N4ZnZr6 [P6_3/mmc] / DFT-r2SCAN / crystal density: 6.88 g/cm³ / energy relative to the most stable decomposition products: 104 meV per atom / cohesive energy (E_coh): 6.40 eV per atom / density of states at the Fermi level: 0.59 per eV per atom